Compound  Symmetry  Functional  Result
YMgRhPd  F-43m  r2SCAN  interband ε2 (0.5 eV) 118; interband ε2 (0.75 eV) 36; interband ε2 (1 eV) 18; interband ε2 (1.25 eV) 17; interband ε2 (1.5 eV) 18; interband ε2 (2 eV) 11
Ba2InO4  I4/mmm  r2SCAN  interband ε2 (3 eV) 0.02; interband ε2 (5 eV) 0.56
YPd6Cu6  Immm  r2SCAN  interband ε2 (3 eV) 15; interband ε2 (5 eV) 5.0
NiPd₂Te₂  Ibam, no. 72  r2SCAN  interband ε2 (0.5 eV) 81; interband ε2 (0.75 eV) 45; interband ε2 (1 eV) 40; interband ε2 (1.25 eV) 28; interband ε2 (1.5 eV) 22; interband ε2 (2 eV) 18
Au₃Zn₄Ga  P4/mmm, no. 123  r2SCAN  interband ε2 (0.5 eV) 109; interband ε2 (0.75 eV) 82; interband ε2 (1 eV) 47; interband ε2 (1.25 eV) 39; interband ε2 (1.5 eV) 23; interband ε2 (2 eV) 22
Cs₂AgCuBr₄Cl₂  I4/mmm, no. 139  r2SCAN+U+rVV10  interband ε2 (3 eV) 0.50; interband ε2 (5 eV) 0.67
LaZrCu  Cmcm, no. 63  r2SCAN  interband ε2 (3 eV) 11; interband ε2 (5 eV) 7.4
SrScMg₂  P4/mmm, no. 123  r2SCAN  interband ε2 (0.5 eV) 57; interband ε2 (0.75 eV) 35; interband ε2 (1 eV) 22; interband ε2 (1.25 eV) 17; interband ε2 (1.5 eV) 13; interband ε2 (2 eV) 11
ScPt₅Sb  P4/mmm, no. 123  r2SCAN  interband ε2 (3 eV) 17; interband ε2 (5 eV) 8.4
Ba₂AuIn₄Ga₃  P4̄m2, no. 115  r2SCAN  interband ε2 (0.5 eV) 63; interband ε2 (0.75 eV) 31; interband ε2 (1 eV) 21; interband ε2 (1.25 eV) 20; interband ε2 (1.5 eV) 25; interband ε2 (2 eV) 22
CaMnIrSi₂  I4̄m2, no. 119  r2SCAN  interband ε2 (3 eV) 11; interband ε2 (5 eV) 7.1
LaYPtZn  Amm2  r2SCAN  interband ε2 (0.5 eV) 86; interband ε2 (0.75 eV) 51; interband ε2 (1 eV) 39; interband ε2 (1.25 eV) 28; interband ε2 (1.5 eV) 22; interband ε2 (2 eV) 11
HfMo₂  P6₃/mmc, no. 194  r2SCAN  interband ε2 (0.5 eV) 65; interband ε2 (0.75 eV) 49; interband ε2 (1 eV) 46; interband ε2 (1.25 eV) 46; interband ε2 (1.5 eV) 49; interband ε2 (2 eV) 38
La₂RhPd₃Sb₄  P4̄m2, no. 115  r2SCAN  interband ε2 (3 eV) 11; interband ε2 (5 eV) 8.9
SrHfBi₂  R3̄m, no. 166  r2SCAN+rVV10  interband ε2 (3 eV) 12; interband ε2 (5 eV) 10
Au7GeBi2  P-4m2  r2SCAN  interband ε2 (0.5 eV) 162; interband ε2 (0.75 eV) 107; interband ε2 (1 eV) 67; interband ε2 (1.25 eV) 40; interband ε2 (1.5 eV) 30; interband ε2 (2 eV) 20
Ti₃MnC₂As₂  P3m1, no. 156  r2SCAN  interband ε2 (3 eV) 17; interband ε2 (5 eV) 11
NiPt₃Ge₄  Pm, no. 6  r2SCAN  interband ε2 (3 eV) 16; interband ε2 (5 eV) 11
Pd2CuGa  Fm-3m  r2SCAN  interband ε2 (3 eV) 7.8; interband ε2 (5 eV) 6.8
Mg₄In₃Bi  Pmma, no. 51  r2SCAN  interband ε2 (3 eV) 8.2; interband ε2 (5 eV) 1.7
LaMg₁₁Al  C2/m, no. 12  r2SCAN  interband ε2 (0.5 eV) 73; interband ε2 (0.75 eV) 68; interband ε2 (1 eV) 64; interband ε2 (1.25 eV) 63; interband ε2 (1.5 eV) 45; interband ε2 (2 eV) 19
La₃Mg₇Ir₄  C2/m, no. 12  r2SCAN  interband ε2 (0.5 eV) 84; interband ε2 (0.75 eV) 55; interband ε2 (1 eV) 40; interband ε2 (1.25 eV) 29; interband ε2 (1.5 eV) 25; interband ε2 (2 eV) 20
ScNiRhAu  Pmmm, no. 47  r2SCAN  interband ε2 (0.5 eV) 25; interband ε2 (0.75 eV) 25; interband ε2 (1 eV) 21; interband ε2 (1.25 eV) 19; interband ε2 (1.5 eV) 25; interband ε2 (2 eV) 38
2H-NbSe₂  -  r2SCAN+rVV10  interband ε2 (3 eV) 11; interband ε2 (5 eV) 12